Within r²SCAN, Si on Sb's site next to interstitial H in zinc-blende GaSb [F-43m] (charge 0, C3v symmetry, atom: the defect's Si, with 1 H and 3 Ga as neighbours) is found to have an Einstein wavenumber ν̃_E in the stiffest direction with the remaining atoms held fixed of 366 cm-1, an Einstein-oscillator wavenumber ν̃_E for one atom vibrating along its second-stiffest axis in an otherwise rigid lattice of 335 cm-1 and a lowest vibrational wavenumber from the single-atom partial Hessian (all other atoms frozen) of 335 cm-1.

Cl diffusion into the Si-terminated hexagonal MoSi₂(10-11) surface (θ_Cl = 1.4 atoms/nm², lowest surface minimum → lowest subsurface minimum ≤ 2.15 Å deep) was studied in BEEF-vdW on rescaled rev-vdW-DF2 geometries (remark: not checked against measurements; a lower route may have been missed; the saddle leads to a state with a displaced host atom), where its overall activation energy (no ZPE) equals 8.07 eV.

rocksalt Al₀.₆₇Sc₀.₃₃N co-doped with 4.17% Si on the cation sublattice and 4.17% C on the anion sublattice (cell and ions relaxed to zero stress, single Al₃₀Sc₁₆Si₂C₂N₄₆ SQS cell) was studied in r²SCAN+rVV10 (remark: this method missed its lab check), where its relative energy (wurtzite phase = 0) equals 157.2 meV per formula unit.

An O atom (bonded to C and Hf, and to Al of the surface) of intact adsorbed Hf(OtBu)4 on amorphous Al2O3 with 7.2 OH per nm² (coverage 0.45 per nm²) was studied in r²SCAN ΔSCF on r²SCAN+rVV10 geometries (remark: not checked against measurements; one small patch, and a learned potential made the glass; the surface is metastable, as it has a lower form; partly dissociated, with a bond stretched by over 18%; a bond of the surface opens), where its core-level O 1s binding-energy shift (relative to O bonded to C and Hf in gaseous Hf(OtBu)4) equals 0.10 eV, its initial-state part of the O 1s shift (relative to O bonded to C and Hf in gaseous Hf(OtBu)4) equals 0.59 eV and its final-state (screening) part of the O 1s shift (relative to O bonded to C and Hf in gaseous Hf(OtBu)4) equals -0.49 eV.

the gas-phase silylation SiH3N(CH3)2 + Si2Cl6 → CH3N(CH3)SiH2SiCl3 + SiHCl3 was studied in ωB97X-D3(BJ), where its molar reaction entropy ΔrS at T = 298 K and p = 1 bar equals 6.6 J/(mol K) and its vibrational zero-point term in ΔrH equals 2.4 kJ/mol.

An isolated 1.78 nm thick (10-10) slab of trigonal ditantalum nitride [P-3m1, No. 164] (20 atomic planes, both surfaces truncated at the Ta plane 0.89 Å above the next Ta plane) was studied in PBEsol on rescaled r²SCAN geometries (remark: not checked against measurements), where its energy ΔE above the bulk crystal at T = 0 K with Ta metal as the reservoir for atoms in excess of stoichiometry equals 0.271 eV/atom and its excess energy normalised by nominal surface area (T = 0 K, extra atoms referred to tantalum metal) equals 2.91 J/m².

Within PBEsol on HSE06 geometries, a C atom occupying an O lattice site paired with a Ta atom occupying a Zr lattice site in monoclinic zirconium dioxide (q = 0, S = 1/2, 4-fold coordinated O site with a mean Zr–O distance of 2.21 Å, approximate C1 symmetry) (remark: this charge is never the stable one) is found to have a net spin magnetization summed over all C sites of 0.63 electrons, a net spin magnetization summed over all O sites of 0.25 electrons, a net spin magnetization summed over all Ta sites of 0.00 electrons and a net spin magnetization summed over all Zr sites of 0.12 electrons.

Within ωB97X-D3(BJ), gaseous NbF5(NMe3)⁻ (doublet, anion of: pentafluoro(trimethylamine)niobium) is found to have a zero-point energy of 3.643 eV.